1. bulk HfF₄ crystal (C2/c), etch reaction HfF4(s) + 2 H2O(g) → HfF2(OH)2(g) + 2 HF(g): r2SCAN+rVV10 overall reaction energy per atom removed 3.76 eV
2. ZrF₄ (amorphous), reaction Zr* + 4 F* + 4 Hhfac(g) → Zr vacancy + Zr(hfac)4(g) + 4 HF(g) at a top Zr atom (originally bonded to 6 F), 1.39 nm² cell: ωB97M-V//r2SCAN+rVV10 (remark: r2SCAN+rVV10 missed its lab check on which materials etch; one site of one small amorphous model) overall reaction energy per atom removed 2.18 eV
3. F-terminated m-ZrO₂(1̄11) (18.0 F nm⁻²), reaction Zr* + 4 F* + 3 SiBr4(g) → Zr vacancy + ZrFBr3(g) + 3 SiFBr3(g) at a top Zr atom (originally bonded to 6 F; already out on the surface, 6.4 Å from its lattice site), in a rebuilt form of the surface, 1.33 nm² cell: HSE06-D3(BJ)//r2SCAN+rVV10 (remark: r2SCAN+rVV10 missed its lab check on which materials etch; the surface has many rebuilt forms, and lower ones may exist; the surface is metastable, as it has a lower form) overall reaction energy per atom removed 1.58 eV
4. (001) surface of CuCl₂, reaction Cu* + 2 Cl* + dmpe(g) → Cu vacancy + CuCl2(dmpe)(g) (dmpe = 1,2-bis(dimethylphosphino)ethane) at a top Cu atom (originally bonded to 4 Cl), 1.67 nm² cell: r2SCAN+rVV10 (remark: not checked against measurements; a lower magnetic state may exist) overall reaction energy per atom removed 1.21 eV
5. bulk GaF₃ crystal (R-3c), etch reaction GaF3(s) + 2 CF3COOH(g) → GaF(CF3COO)2(g) + 2 HF(g): r2SCAN+rVV10 overall reaction energy per atom removed 2.49 eV